{"compound": "Hf3Zr3N4", "space_group": "Cm", "system": "+2% uniaxial strain along [001], other dimensions held", "method": "PET-OMat-S (machine-learned potential)", "total energy per atom referenced to zero strain [meV atom⁻¹]": 5.996, "σ (uniaxial, tension positive) [GPa]": 6.549}
{"compound": "HfSSe", "system": "2D form, uniaxial strain of -1.6% parallel to the shortest primitive vector", "method": "DFT-LDA", "total energy per atom referenced to zero strain [meV atom⁻¹]": 2.841, "uniaxial stress (tension positive) [N/m]": -1.318}